DFT (r2SCAN) run on HfO2 (hafnium oxide) [P2_1/c], baddeleyite structure, axes a < b < c, β = 100°, in shear on (110) along [001], other stresses relaxed finished: interatomic distance of the most elongated Hf-O neighbor pair at 13.1% applied shear strain = 2.448 Å, interatomic distance of the most elongated Hf-O neighbor pair at 13.6% applied shear strain = 2.469 Å